Within r²SCAN+rVV10, the band of the O-H stretch of weakly hydrogen-bonded OH bonded to Si (the 3rd highest in wavenumber of 3 such; one mode per cell) at the reacting site after the step Hf-O-H* + HfCl4 → Hf-O-HfCl3* + HCl (earlier: HfCl4 binds at O-H and loses Cl as HCl, then H2O replaces the grafted group's Cl with OH, releasing HCl (three times)) on α-cristobalite SiO2(101) with 4.9 single silanols per nm² (1.6 nm² cell) (remark: such values missed their lab check in r2SCAN+rVV10; the product may have lower forms; rough for a hydrogen-bonded group) is found to have a 0→1 transition wavenumber (Morse oscillator estimate) of 3433 cm-1.